Computed values

1. tetragonal Rh3Ni3Ag2Al8 intermetallic in P4/mmm, on the lattice of Rh3Ni3Cu2Al8: HSEsol computed VBM–CBM gap 0.00 eV
2. cubic V6NiPd intermetallic in Pm-3: HSE06 computed VBM–CBM gap 0.00 eV
3. tetragonal Rb2CaMgSb2 (rubidium calcium magnesium antimonide) in I4mm: PBEsol volume 36.4 Å³ per atom
4. trigonal KYFeCl6 (potassium yttrium iron chloride) in P312: PET-OMat-S (machine-learned potential) Voigt–Reuss–Hill shear modulus 7.12 GPa, Hill-averaged Young's modulus 18.54 GPa, C11 34.51 GPa, C12 14.33 GPa, C13 10.13 GPa, C33 15.48 GPa
5. trigonal RuCo6Ag3 intermetallic in P3m1, +1.2% uniaxial strain along [1-100]: HSE06 net magnetic moment μ 1.43 μ_B/atom
6. NiAs-type ScTe in P63/mmc: LDA (remark: doubtful) average Fermi velocity 2.774 10⁵ m/s
7. monoclinic ScBi3Ru2O9 (scandium bismuth ruthenium oxide) in C2/m, at 15 GPa: PBEsol (remark: doubtful) volume 11.7 Å³ per atom
8. monoclinic CdCu2S3SiTe in Cm: PBEsol+D3(BJ) effective mass of electrons 0.17 m_e